Computed values

formula	case	method	remark	Bader charge of the reacting Si at the TS [e]
amorphous SiO2 with 4.1 OH per nm²	etch step (*O)Si(OH)3 + H2O(g) + H2O(g) → *OH + H2O(g) + Si(OH)4(g) (H2O breaking the last Si-O back bond, with a second H2O as the proton's relay; once the site has reacted with 1 H2O), at a site where one Si atom starts bonded to O at 1.61, O at 1.62, O at 1.63, O at 1.64 Å, 1.45 nm² cell	r2SCAN+rVV10	one patch of a glass that a learned potential made; one site of one small amorphous model; the surface is metastable, as it has a lower form	3.33